Ca2TiZrO6 (space group P4/mmm, #123) by GGA-PBEsol → electron effective mass m* 0.58 m_0
CoAgO4 (space group Amm2, #38), cell parameters taken from CoCuO4 by rev-vdW-DF2 → average nearest-neighbor distance 1.919 angstrom, avg. NN distance at the Ag site (6 neighbors) 2.086 angstrom
Sn2GeC (space group Pmm2, #25) by GGA-PBEsol → formation energy 0.6 eV atom⁻¹
TiSiC2 (space group P3m1), +3% biaxial strain in the (0001) plane, other dimensions held by r2SCAN meta-GGA → hole effective mass (harmonic mean over directions) 0.634 m_0, E_strained − E_unstrained 26.98 meV atom⁻¹, average in-plane normal stress (+ tensile, − compressive) 12.23 GPa